Within HSE06 (partly with r²SCAN force constants) + T-matrix and Boltzmann transport, C-site Ta (Ta<sub>C</sub>) in beta-silicon carbide (Ta relaxes away from the ideal site, net defect charge +1, phonon scattering by carriers not included) (remark: the same calculation in r2SCAN missed its lab check on dopants that give free carriers; the defect's scattering is probably a little low; may not be converged in the phonon mesh; from a small supercell, whose images affect the defect strongly) is found to have a threshold defect concentration (lowering the lattice thermal conductivity at 300 K by 10%) of 1e+18 cm⁻³ and a threshold defect concentration (lowering the lattice thermal conductivity at 300 K by 50%) of 2e+19 cm⁻³.